Calculated properties

a-HfO2 (F coverage: 6.7 nm⁻²), methoxo(methyl)bis(methylcyclopentadienyl)hafnium adsorbed, 1.19 nm² periodic slab, gas held at 10 Pa / transition-state theory on r2SCAN+rVV10 (remark: not checked against measurements; one patch of a glass that a learned potential made; the slab has a lower form) / log10 of the equilibrium site occupancy (fraction of sites) by the intact molecule at 250 °C, neglecting reactions: 0.0
pristine TiN(100), full inhibitor layer of CF3C2H4SH (bound by CF3C2H4SH → C3H4SF3* + ½ H2), 1.78 nm² slab cell, inhibitor loading 5.6 molecules/nm² / RPBE//r2SCAN+rVV10 (remark: r2SCAN+rVV10 missed its lab check on layers' densities and losses; its electronic state is in doubt; the full layer is bonded otherwise than a lone molecule) / mean energy of reaction per molecule: 0.21 eV